Simulation summary

crystal  space group  case  functional  vacuum work function [eV]
TaNb2Mn3  P4/mmm, No. 123  (100) slab, outermost layer half a plane of Mn, subsurface TaNb2  r²SCAN  3.96
Sc2AuZn  P4/mmm, No. 123  (110) slab, outermost layer 2 Sc, subsurface AuZn  r²SCAN  3.43
C15 LaRh2  Fd-3m, No. 227  (100) slab, outermost layer La, subsurface 2 Rh  r²SCAN  2.89
BaGaN  C2/m, No. 12  (20-1) slab, outermost layer Ga, subsurface N  r²SCAN  3.77
beta-FeP4  -  (131) slab, outermost layer P, subsurface P and Fe  r²SCAN  5.28
NiSnTe  Pmn2_1, No. 31  (011) slab, outermost layer Sn, subsurface Te  r²SCAN  4.83
Ti3GaC  Cmcm, No. 63  (021) slab, outermost layer Ga, subsurface half a plane of Ti and C  r²SCAN  4.29
Zr4C3N  Pm-3m, No. 221  (210) slab, outermost layer Zr2C2, subsurface Zr2CN  r²SCAN  3.22